compound  space group  functional  average volume per atom [Å3/atom]
Cu₂Ti₄Ba  Cmcm  DFT (r2SCAN)  22.3